Computed values

clean m-HfO2(-111), surface Hf atom (bonded to 6 O, and to Cl of the adsorbate; 1.3 Å below the adsorbate-free surface's top heavy atom) beside reacted HCl (split into Cl (on Hf) and H (on O)), areal coverage of 0.76 per square nanometer | HSE06 ΔSCF on r2SCAN+rVV10 geometries (remark: its lab check passed, but had no case like this; its calibration, in a metal, may not carry over; other products may be lower; less sure for a transition metal in a compound) | Hf 4f7/2 core-electron binding energy (CEBE) from the adsorbate-free substrate's vacuum level on a scale anchored to one measured line 21.65 eV